Computed values

| formula | case | functional | remark | C 1s core-level binding energy (CLBE, from the surface's pre-adsorption vacuum level, aligned to one measured peak) [eV] |
|---|---|---|---|---|
| low-cristobalite SiO2 (101) facet carrying trimethylsilyloxy groups at 2.4/nm² and OH at 2.4/nm² | C atom (in C5H5F3O2; bonded to 2 C and O) of reacted trifluoroacetylacetone (enol) (turned into C6H8F3O2 (with CH3 from the slab, on Si)), θ = 0.61 nm⁻² | r2SCAN ΔSCF on r2SCAN+rVV10 geometries | its lab check passed, but had no case like this; one of several forms of this termination; other products may be lower | 291.35 |
| hydroxyl-covered monoclinic ZrO2(-111) with a bridging OH density of 4.5 × 10¹⁴ cm⁻² | C atom (bonded to 3 H and C; one of 2 alike) of intact adsorbed Hf(MeCp)2Me(OMe), θ = 0.75 nm⁻² | r2SCAN ΔSCF on r2SCAN+rVV10 geometries | its lab check passed, but had no case like this | 289.78 |